Simulation summary

crystal & theory & remark & Em(Ti_Mo–V_Mo) [eV] \\
\hline
bulk diffusion of Ti in Mo & r2SCAN & this method missed its lab check & 1.49 \\